DFT results

harmonic transition-state theory on optB88-vdW//rev-vdW-DF2 predicts that the reaction CH₃CH₂OH* + F* → CH₃CH₂O* + HF* on Rh(111) precovered with 9.9 F per nm² (1.01 nm² cell) (remark: the same calculation in rev-vdW-DF2 missed its lab check on clean surfaces' barriers; an adsorbed state may be short-lived) has a log10 of the site-normalized backward rate constant in s⁻¹ at unit coverages, 300 °C of 3.9. harmonic transition-state theory on r²SCAN+rVV10//rev-vdW-DF2 gives the reaction CHCHCHCHCCHCH* → CHCHCCHCHCHC* + H* on Ni/Si-terminated NiSi(010) (axes b < a < c) (remark: the same calculation in rev-vdW-DF2 missed its lab check on barriers; the surface itself rearranges) a log10 of the site-normalized backward rate constant in s⁻¹ at unit coverages, 300 °C of -3.4. harmonic transition-state theory on rev-vdW-DF2 gives the reaction Ir(C2H4)2(Cp)* → Ir(C2H4)(Cp)* + C2H4* on Ir(100) (remark: this method missed its lab check on barriers; an adsorbate's ring lies on the surface, and has nearly left its metal) a log10 of the site-normalized backward rate constant in s⁻¹ at unit coverages, 300 °C of -28.8. harmonic transition-state theory on RPBE//rev-vdW-DF2 gives the reaction Si₂H₆* + Cl* → SiH₃SiH₂* + HCl* on Ru(0001) precovered with 5.9 Cl per nm² (1.02 nm² cell) (remark: an adsorbate has partly split; the barrier may be too high, as the path starts above the reactants' lowest state; a lower path, on which other bonds change too, may exist; the barrier may be too low, as DFT didn't follow the whole path) a log10 of the site-normalized backward rate constant in s⁻¹ at unit coverages, 300 °C of -1.5. harmonic transition-state theory on rev-vdW-DF2 predicts that the reaction Co(iPr-amd)2* → Co(iPr-amd)* + iPr-amd* on Co/Si-terminated CoSi(100) (iPr-amd: N,N'-diisopropylacetamidinate) (remark: this method missed its lab check on barriers; close to its periodic image, so may depend on the cell's size; no saddle was found on the path) has a log10 of the site-normalized backward rate constant in s⁻¹ at unit coverages, 300 °C of 4.7. harmonic transition-state theory on r²SCAN+rVV10//rev-vdW-DF2 gives Mo(cyclo-CCHCHCHCH)(CO)₂(NO)* → Mo(CO)₂(NO)* + cyclo-CCHCHCHCH* on Mo(321) (remark: the same calculation in rev-vdW-DF2 missed its lab check on barriers) a log10 of the site-normalized backward rate constant in s⁻¹ at unit coverages, 300 °C of -4.4. harmonic transition-state theory on r²SCAN+rVV10//rev-vdW-DF2 predicts that the reaction Ru(tmm)(CO)3* → Ru(CH2C(CH)CH2)(CO)3* + H* on Al/Ru-terminated RuAl(110) (tmm: trimethylenemethane) (remark: the same calculation in rev-vdW-DF2 missed its lab check on barriers; a ligand is bound by another atom than usual; the slab's lower magnetic state isn't used) has a log10 of the site-normalized backward rate constant in s⁻¹ at unit coverages, 300 °C of -5.2. harmonic transition-state theory on r²SCAN+rVV10//rev-vdW-DF2 gives the reaction Cu(CH3N(CH3)CH2C(CH3)O)(dmap)* → Cu(dmap)* + CH3N(CH3)CH2C(CH3)O* on Al/Cu-terminated θ-CuAl2(101) (dmap: 1-dimethylamino-2-propoxide) (remark: the same calculation in rev-vdW-DF2 missed its lab check on barriers) a log10 of the site-normalized backward rate constant in s⁻¹ at unit coverages, 300 °C of -4.8.